When the vacancy–Cd complex (V_P–Cd_Ga) in gallium monophosphide (charge +1, spin 1/2, about Cs symmetry, nucleus: P with 4 Ga at 2.36 Å, 5.79 Å from the atom with the most spin, mean of 2 alike) is calculated with r2SCAN on HSE06 geometries (remark: this charge is never the stable one; the isotropic part lacks core polarization), the ³¹P isotropic hyperfine interaction a_iso is 15.2 MHz and the ³¹P dipolar HFC A_dip (A∥ = A_iso + 2A_dip) is 1.40 MHz.